## a free-standing (001) film of 6 cation layers cut from tetragonal (P42/nmc) HfO2, indexed on a 3.6 × 3.6 × 5.2 Å cell, with 2 HCl taken up on each face per 25 Å² cell
r²SCAN+rVV10 results
remark: not checked against measurements; sensitive to the arrangement of H
absolute difference in E_vac between the top and bottom surfaces: 0.01 eV
change in ionization potential relative to the bare film (from the bulk VBM, averaged over both surfaces): 0.88 eV

## a free-standing (100) film of 6 cation layers cut from polar orthorhombic (Pca21) ZrO2, polar axis c, with 1 NH3 taken up on each face per 26 Å² cell
r²SCAN+rVV10 results
remark: not checked against measurements; sensitive to the arrangement of H
absolute difference in E_vac between the top and bottom surfaces: 0.00 eV
change in ionization potential relative to the bare film (from the bulk VBM, averaged over both surfaces): -1.09 eV